First-principles data

At the r2SCAN+rVV10 level, defect chalcopyrite CdIn2Te4 shows an electron mass (in the ab plane) of 0.13 m_e and an electron mass (along c) of 0.19 m_e. In experiments on CdIn2Te4 (I-4), the electron mass is 0.15 m_e (approximate, thermoelectric power) and the electron mass is 0.15 m_e (approximate, nearly independent of composition across the CdIn2Se4-CdIn2Te4 alloys, thermoelectric power).
According to r2SCAN meta-GGA, AgZn2BO4 (I-42m, tetragonal) has an electron mass (in the ab plane) of 0.31 m_e and an electron mass (along c) of 0.32 m_e.
At the r2SCAN meta-GGA level, Na2LiCe3S6 (C2/m, monoclinic) shows an electron mass (normal to the ab plane) of 2.2 m_e, an electron mass (along a) of 3.6 m_e and an electron mass (along b) of 3.9 m_e.
At the r2SCAN+rVV10 level, CaCl2·2H2O (Pbcn, orthorhombic) shows an electron mass (along c) of 0.43 m_e, an electron mass (along a) of 0.45 m_e and an electron mass (along b) of 0.53 m_e.
At the r2SCAN meta-GGA level, PbVO2(SeO3)F (Pbca, orthorhombic) shows an electron mass (along a) of 29 m_e and an electron mass (along b) of 50 m_e.
At the r2SCAN meta-GGA level, AgPdF6 (Cc, monoclinic) shows an electron mass (at 13° from [101]) of 5.7 m_e, an electron mass (along b) of 17 m_e and an electron mass (at 23° from [10−1]) of 34 m_e.
At the r2SCAN meta-GGA level, BaSrReN3 (P63/mmc) shows an electron mass (in the ab plane) of 1.3 m_e and an electron mass (along c) of 2.8 m_e.
At the r2SCAN+U level, FeCmO3 (Pnma, orthorhombic) shows an electron mass (along a) of 4.3 m_e, an electron mass (along b) of 14 m_e and an electron mass (along c) of 20 m_e.
At the r2SCAN+rVV10 level, LiYBr4 (P2/m, monoclinic) shows an electron mass (along b) of 0.46 m_e, an electron mass (at 2° from [101]) of 1.4 m_e and an electron mass (along [10−1]) of 20 m_e.
According to r2SCAN meta-GGA, LaCuZnP2 (P3m1) has an electron mass (in the ab plane) of 0.43 m_e and an electron mass (along c) of 0.27 m_e.
According to r2SCAN+rVV10, C16H22Cl2N2O6PdS2 (P-1, triclinic) has an electron mass (at 10° from b) of 18 m_e and an electron mass (at 7° from a) of 24 m_e.
According to r2SCAN+U, PbNiF6 (R-3) has an electron mass (in the ab plane) of 0.80 m_e and an electron mass (along c) of 0.71 m_e.
According to r2SCAN+rVV10, ordered Sn0.25Ge0.75Se (Pmn2_1, orthorhombic) has an electron mass (along a) of 0.32 m_e, an electron mass (along b) of 0.38 m_e and an electron mass (along c) of 0.99 m_e.
According to r2SCAN+rVV10, NpPuBr5 (P21/m) has an electron mass (along b) of 2.6 m_e, an electron mass (at 5° from the normal to the bc plane) of 23 m_e and an electron mass (at 5° from c) of 47 m_e.
At the r2SCAN+rVV10 level, Tl2Cu3FeTe4 (C222, orthorhombic) shows an electron mass (along b) of 0.43 m_e, an electron mass (along c) of 0.54 m_e and an electron mass (along a) of 0.92 m_e.
At the r2SCAN meta-GGA level, NiCr2Se4 (C2/m) shows an electron mass (along b) of 0.92 m_e, an electron mass (at 11° from a) of 0.93 m_e and an electron mass (at 11° from the normal to the ab plane) of 2.7 m_e.
At the r2SCAN+rVV10 level, Tb7FeI12 (R-3) shows an electron mass (in the ab plane) of 4.6 m_e and an electron mass (along c) of 0.89 m_e.
At the r2SCAN+rVV10 level, BiIn2Te4 (I4/m, tetragonal) shows an electron mass (in the ab plane) of 0.54 m_e and an electron mass (along c) of 0.86 m_e.
At the r2SCAN+rVV10 level, Cs3Ag3Ta2S8 (C2) shows an electron mass (along b) of 1.1 m_e, an electron mass (at 14° from a) of 1.3 m_e and an electron mass (at 14° from the normal to the ab plane) of 2.3 m_e.
At the r2SCAN meta-GGA level, Li2Al2Si4O11(OH)2·H2O (P1, triclinic) shows an electron mass (at 10° from [111]) of 0.52 m_e, an electron mass (at 12° from [1−11]) of 0.54 m_e and an electron mass (at 23° from [10−1]) of 0.55 m_e.
According to r2SCAN+U, Cu2CoSiO5 (C2/m, monoclinic) has an electron mass (along a) of 5.7 m_e and an electron mass (along b) of 8.8 m_e.
At the r2SCAN+rVV10 level, TlAtCl4 (Fddd, orthorhombic) shows an electron mass (along c) of 0.46 m_e, an electron mass (along a) of 1.2 m_e and an electron mass (along b) of 4.1 m_e.
According to r2SCAN meta-GGA, Rb3Mg2SnF9 (P-3m1, trigonal) has an electron mass (in the ab plane) of 3.0 m_e and an electron mass (along c) of 8.9 m_e.
According to r2SCAN+rVV10, SrSn2GeBr8 (P2/m, monoclinic) has an electron mass (along b) of 0.64 m_e, an electron mass (at 4° from the normal to the ab plane) of 0.71 m_e and an electron mass (at 4° from a) of 1.4 m_e.
According to r2SCAN+rVV10, NaTl2USe4 (P2/m, monoclinic) has an electron mass (along b) of 2.6 m_e, an electron mass (at 3° from c) of 4.3 m_e and an electron mass (at 3° from the normal to the bc plane) of 28 m_e.
According to r2SCAN+U+rVV10, KCu2MoCl8 (P-1, triclinic) has an electron mass (along b) of 1.7 m_e, an electron mass (at 7° from the normal to the ab plane) of 9.1 m_e and an electron mass (at 2° from the normal to the bc plane) of 13 m_e.
According to r2SCAN+rVV10, C12H14N2O4SZn (P-1, triclinic) has an electron mass (at 19° from the normal to the ab plane) of 2.4 m_e, an electron mass (at 5° from a) of 4.7 m_e and an electron mass (at 17° from [01−1]) of 27 m_e.
According to r2SCAN meta-GGA, CsReO2Cl4 (P21/c) has an electron mass (along a) of 15 m_e and an electron mass (along b) of 25 m_e.
At the r2SCAN meta-GGA level, Sr7Y6F31 (R3, rhombohedral) shows an electron mass (in the ab plane) of 1.6 m_e and an electron mass (along c) of 2.0 m_e.
At the r2SCAN meta-GGA level, Sr2Mg3F10 (C2/m) shows an electron mass (along b) of 0.50 m_e, an electron mass (at 28° from the normal to the ab plane) of 0.51 m_e and an electron mass (at 9° from [10−1]) of 0.56 m_e.
At the r2SCAN meta-GGA level, BaZn2O3 (Immm, orthorhombic) shows an electron mass (along c) of 0.31 m_e, an electron mass (along a) of 0.32 m_e and an electron mass (along b) of 0.38 m_e.
At the r2SCAN+U level, Ni2Mn3O8 (Pmn2_1, orthorhombic) shows an electron mass (along a) of 1.2 m_e, an electron mass (along c) of 1.3 m_e and an electron mass (along b) of 3.1 m_e.